Computed values

m-hafnium(IV) oxide, point defect Ag_i, charge 0, spin 1/2, about C1 symmetry, nucleus: O with 3 Hf at 2.03 to 2.15 Å, 2.56 Å from the atom with the most spin; PBEsol on HSE06 geometries (remark: this charge is never the stable one; the sign means little, as η is near 1); e²qQ/h for ¹⁷O: 0.66 MHz
α-Al2O3 (space group R-3c), F on O's site, charge -1, C1 symmetry; PBEsol at r²SCAN's lattice; minimum F-Al bond distance at the defect site: 1.759 Å
nickel (space group Fm-3m), freestanding 1.1 nm thick membrane with (110) surface orientation, made, 9 atomic layers; DFT (PBEsol) (remark: not checked against measurements); energy per atom relative to the bulk crystal at 0 K: 0.320 eV/atom; excess energy normalized by the nominal surface area at 0 K: 2.72 J/m^2
HfO2/Ge(001) interface with a nearby oxygen vacancy, 0.2 Å into the amorphous HfO2 from interface 2, the lower (001) face of Ge against HfO2, at a site bonded to 2 Ge + 1 Hf; HSE06 hybrid DFT (remark: one site in one model); net spin magnetic moment in charge state +2: 2 μ_B; d_min(Ge-Hf) across the vacancy, q = +2: 3.60 Å; Hirshfeld spin moment of the Ge atom carrying the most spin, charge state +2: 0.49 μ_B
reaction Rh(MeCp)(chd)* → Rh(cyclo[CH2CHCHCHCHCH])(MeCp)* + H* on Rh(111) precovered with 7.6 CO per nm², 1.57 nm² cell, chd: 1,3-cyclohexadiene; harmonic transition-state theory on optB88-vdW//rev-vdW-DF2 (remark: the same calculation in rev-vdW-DF2 missed its lab check on clean surfaces' barriers; the barrier may be too high, as the path starts above the reactants' lowest state; may be too fast, as any rise to the separated fragments isn't counted); log10 of the forward rate coefficient in s⁻¹ at 200 °C: 6.3; log10 of the forward rate coefficient in s⁻¹ at 300 °C: 7.5; log10 of the forward rate coefficient in s⁻¹ at 400 °C: 8.4
glassy Zr2Al2O7, one Ar atom, at one cell's lowest site, centred 2.5 Å from the nearest atom of the undisturbed glass, closest contact Ar to O 2.64 Å, at rest; r²SCAN+rVV10 (remark: a learned potential made the glass); Bader topological charge of Ar: -0.04 e; Δr_max of the host atoms: 0.20 Å; ΔE_strain of the amorphous host: 0.21 eV
titanium disilicide (space group Cmcm), point defect S_i, another low site, S next to 3 Si and 2 Ti, 1.36 Å from the nearest ideal Si site; r2SCAN meta-GGA; minimum S-Si distance: 2.03 Å; minimum S-Ti distance: 2.23 Å
gaseous Zn(iPr), name: isopropylzinc; G0W0@ωB97X-D3(BJ)//ωB97X-D3(BJ) (remark: not checked against measurements); negative of the energy of occupied level 1 relative to vacuum, counted from the highest, degenerate levels grouped: 6.9 eV; negative of the energy of occupied level 2 relative to vacuum, counted from the highest, degenerate levels grouped: 9.1 eV; negative of the energy of occupied level 3 relative to vacuum, counted from the highest, degenerate levels grouped: 10.1 eV; negative of the energy of occupied level 4 relative to vacuum, counted from the highest, degenerate levels grouped: 12.2 eV; negative of the energy of occupied level 5 relative to vacuum, counted from the highest, degenerate levels grouped: 13.7 eV; negative of the energy of occupied level 6 relative to vacuum, counted from the highest, degenerate levels grouped: 14.0 eV
near-interface O interstitial in the o-Hf0.5Zr0.5O2(100)/a-SiO2 stack, 3.0 Å into the orthorhombic Hf0.5Zr0.5O2 from interface 2, bonded to 1 Hf + 2 Zr at charge +1, bonded to 1 Hf + 2 Zr at charge -2, Fermi level at the VBM of orthorhombic Hf0.5Zr0.5O2, against O2 molecules; HISS (remark: one site in one model; includes a wider rearrangement of the stack; the defect moves or rebonds away from this site; its depth differs with its charge; not checked against measurements); ΔHf (q = +1): -0.63 eV
O(ads) on Ir(111) carrying 1.9 preadsorbed hfac ligands per square nanometre, 1.61 nm² cell, hfac: hexafluoroacetylacetonate; optB88-vdW//rev-vdW-DF2 (remark: the same calculation in rev-vdW-DF2 missed its lab check on clean surfaces); reaction energy of formation from gaseous H2O and gaseous H2: 0.53 eV
4H-SiC(0001):OH (all top Si atoms singly terminated), W atom (in F5W; bonded to 5 F, and to O of the surface) of the adsorbed product of the step O-H* + WF6 → O-WF5* + HF, coverage 1.02 per nm²; HSE06 ΔSCF on r²SCAN+rVV10 geometries (remark: its lab check passed, but had no case like this; an idealized termination; its calibration, in a metal, may not carry over; the product may have lower forms; less sure, as electrons probably drifted into a level that the hole pulls down; functionals disagree widely; less sure for a transition metal in a compound); W 4f7/2 BE (vs. E_vac of the adsorbate-free surface, one-point calibration to experiment): 42.43 eV
an O vacancy near the interface of amorphous HfO2 on monolayer WSe2, 3.2 Å into the amorphous HfO2 from interface 1, at a site bonded to 3 Hf; HSE06+D3(BJ) (remark: one site in one model; shallow levels aren't counted; a nearby site is lower; a lower state of another sort isn't counted; the defect moves or rebonds away from this site; a lower structure may be missing); equilibrium charge state at EF = E_VBM of monolayer WSe2: 2 e; lowest-energy charge state when the Fermi level is at the conduction band edge of the WSe2 monolayer: 0.00 e
gas-phase abstraction from IrH(CO)4 by NH2 to form Ir(CO)4 and NH3; r²SCAN-D4//ωB97X-D3(BJ) (remark: the same calculation in ωB97M-V missed its lab check on transition metals' reaction enthalpies; strong spin-orbit coupling is left out); ΔH_rxn at 298 K: -137.1 kJ/mol
regular As-As bond with added H and F near the interface of Al2O3 on As-terminated In0.5Ga0.5As(001), 1.2 Å into the In0.5Ga0.5As from interface 1, the upper As-terminated (001) face of In0.5Ga0.5As against Al2O3; TASK (remark: one site in one model; one charge is only metastable; the defect moves or rebonds away from this site; includes a wider rearrangement of the stack; the same calculation in HSE06 missed its lab check); (+2/+1) charge transition level above the VBM of In0.5Ga0.5As: -0.79 eV
a-Ga-Zn-O (cation ratio Ga:Zn = 5:1), O atom (neighbours Ga at 1.84 Å (which has 4 O), Ga at 1.89 Å (4 O), Ga at 1.92 Å (4 O); 2.33 Å from the defect) at an O vacancy (charge +2; the missing O was bonded to 3 Ga; nearest metals Ga at 1.9 Å, Ga at 2.2 Å, Ga at 2.3 Å, Ga at 3.0 Å and Ga at 3.5 Å); r²SCAN ΔSCF (remark: not checked against measurements; a learned potential made the glass; without the cell's charged background, about 0.2 eV higher per unit of positive charge); O 1s XPS binding energy shift vs. the mean over O atoms in the defect-free film: 0.84 eV
copper dialuminide (space group I4/mcm), interstitial H paired with Mn substituting for Cu, θ phase structure, 96-site supercell; RPBE on rescaled r²SCAN geometries (remark: not checked against measurements; the functionals find different magnetic states; may not be converged with the k-mesh); binding energy of the lowest-energy configuration found (positive = attractive): 0.100 eV
α-cristobalite SiO2(101) with 4.9 single silanols per nm², C atom (in C4H12NOSi; bonded to N and 3 C) of the adsorbed product of the step O-SiH2(NHtBu)* + OH → O-SiH(NHtBu)(OH)* + H (earlier: SiH2(NHtBu)2 binds at O-H and loses NHtBu as tBuNH2), coverage 0.61 per nm²; r²SCAN ΔSCF on r²SCAN+rVV10 geometries (remark: not checked against measurements; the product may have lower forms); core-level C 1s binding-energy shift (relative to C bonded to N and 3 C in gaseous SiH2(NHtBu)2): 0.21 eV; initial-state part of the C 1s shift (relative to C bonded to N and 3 C in gaseous SiH2(NHtBu)2): 0.72 eV; final-state (screening) part of the C 1s shift (relative to C bonded to N and 3 C in gaseous SiH2(NHtBu)2): -0.51 eV
Zn-substituted InAlP2 (P-4m2, 3.12% of Al atoms replaced, dopant density 3.4×10²⁰ cm⁻³), ordered alloy, periodic array of neutral dopants, at the undoped r2SCAN lattice, site symmetry -42m; r2SCAN meta-GGA (remark: not checked against measurements); avg. NN bond length at the Zn atom: 2.392 Å; Zn displacement from the substitutional site: 0.00 Å; mean NN distance dNN of the replaced atom (undoped host): 2.389 Å
the reaction SiH3Cl* → SiH3* + Cl* on Si-terminated NbSi2(10-12) precovered with 13.7 Si per nm², 1.53 nm² cell; RPBE//rev-vdW-DF2 (remark: the layer has a lower arrangement that the search missed); transition-state level on the energy profile, with the gas-phase reactant as zero: 0.85 eV
nickel disilicide (space group Fm-3m), point defect Ru_Ni, rich limits set by the pure elements or spontaneous vacancies, ignoring other compounds; optB86b-vdW on r²SCAN geometries (remark: not checked against measurements); defect formation energy of dissolved Ru, Ni-rich chemical potentials, bulk Ru reference: -0.39 eV; defect formation energy of dissolved Ru, Si-rich chemical potentials, bulk Ru reference: -1.38 eV
Mg substituting for Ni at the coincidence interface of NiAl(110) with O-terminated α-quartz SiO2(0001), one solute atom per 1.74 nm², matched at 15:8 surface cells, rotated by 30°, SiO2 strained by 2.9% and 0.8%; r2SCAN meta-GGA (remark: not checked against measurements; an idealized interface, with no sites tried inside the SiO2; the partner has distorted; the conductor would break within itself first; the fracture surfaces are metastable; the bare oxygen-rich face may have a lower form); ΔEFS of a substitutional solute, bulk NiAl site to NiAl fracture surface (negative if bound): -3.35 eV
cubic yttrium sesquioxide (space group Ia-3), point defect Al_Y, on the Y site with 6 O neighbours at a mean 2.28 Å, net spin 0 μB at charge 0 and 1 μB at charge -1; HISS (remark: the host also self-traps holes; such values missed their lab check); vertical emission energy for radiative hole capture at charge state -1: 4.64 eV
uncovered (10-10) surface of hexagonal wurtzite-type ZnO, ordered monolayer of the amine C8H19N (R-NH2 → RNH2*, R = octyl), 4.47 molecules per nm², 3 per cell; r²SCAN+rVV10 on rev-vdW-DF2 geometries (remark: this kind of calculation missed its lab check; such changes were mostly too negative); work function shift ΔΦ on coating (vacuum-level step, excluding band bending): -2.59 eV
cleavage of cyclo[C(CH3)CH2CH2CH2CH]* to cyclo[C(CH3)CH2CH2CHCH]* + H* on HfSi(210), Si termination, with axis lengths b < c < a; harmonic transition-state theory on rev-vdW-DF2 (remark: this method missed its lab check on barriers); log10 of the forward rate coefficient in s⁻¹ at 200 °C: 5.0; log10 of the forward rate coefficient in s⁻¹ at 300 °C: 6.4; log10 of the forward rate coefficient in s⁻¹ at 400 °C: 7.4; log10 of the reverse rate constant in s⁻¹ at 300 °C, per site at unit coverages: 9.7; log10 of the reactive sticking probability at 300 °C: -2.8